Computed values

Si4GeC3 in P-43m; PET-OMAD-S (machine-learned potential); ΔH_mix relative to SiC (F4̄3m) and SiGe (F4̄3m) 367.8 meV atom⁻¹
Si₂GeC in P4̄m2, #115; GFN1-xTB (tight binding) (remark: doubtful: the cell and its end members may not have kept one structure); ΔH_mix relative to SiC (F4̄3m) and SiGe (F4̄3m) 196.3 meV atom⁻¹
Si₄Ge₃C in P4̄3m, #215; revTPSS (remark: doubtful: it includes the strain energy of another functional's geometry); ΔH_mix relative to SiC (F4̄3m) and SiGe (F4̄3m) 268.6 meV atom⁻¹